Crystal; System; Method; Remark; Core-level Ta 4f7/2 binding energy (from the Fermi level, calibrated to one measured line) [eV]; Core-level Ta 4f7/2 binding-energy shift (relative to the substrate's own line) [eV]
Ta(110) (clean surface); "surface Ta atom (bonded to 10 Ta, and to As of the adsorbate; level with the adsorbate-free surface's top heavy atom) beside reacted AsH3 (split into As (on Ta) and 3 × H (on Ta)), coverage 0.81 per nm²"; RPBE ΔSCF on r²SCAN+rVV10 geometries; "its lab check passed, but had no case like this; other products may be lower"; 21.79; 0.22